At the r2SCAN+rVV10 on r2SCAN geometries level, (111) cleavage with Sn replacing Cu atoms at the fracture plane in Cu (copper) [Fm-3m, No. 225] (2.01 Sn atoms/nm² (1 per 9 primitive surface cells), charge-neutral supercell, cleaved between atomic layers 2.06 Å apart) (remark: not checked against measurements) shows a change in the rigid work of separation per Sn atom (from the pure crystal's) of -1.13 eV, a peak traction (in rigid separation, estimated at r2SCAN's peak opening) of 21.8 GPa and a relative change in the peak traction (from the pure crystal's, estimated at r2SCAN's peak opening) of -9.4 %.